r²SCAN+rVV10 run on hexagonal ordered NiTe₀.₅S₀.₅ [P6̄m2, no. 187] finished: enthalpy of formation = -0.23 eV atom⁻¹
DFT-r2SCAN run on Zr6AlGe [P-1] finished: enthalpy of formation = -0.41 eV atom⁻¹
DFT-r2SCAN run on orthorhombic Cr₃Ti₂HfGe₃ [Pnma, no. 62] finished: enthalpy of formation = -0.46 eV atom⁻¹
r²SCAN+U run on monoclinic VAsO₄ [P2₁/c, no. 14] finished: enthalpy of formation = -1.85 eV atom⁻¹
r²SCAN+rVV10 run on monoclinic Sn₃MoAs₆ [P2₁, no. 4] finished: enthalpy of formation = -0.08 eV atom⁻¹
r²SCAN+rVV10 run on AlC [R-3m] finished: enthalpy of formation = 0.32 eV atom⁻¹
DFT-HSE06 run on hexagonal SnIn₃Fe₃CoO₁₂ [P6₃mc, no. 186] finished: enthalpy of formation = -1.66 eV atom⁻¹
DFT-r2SCAN run on monoclinic VAl₃O₇ [C2, no. 5] finished: enthalpy of formation = -3.01 eV atom⁻¹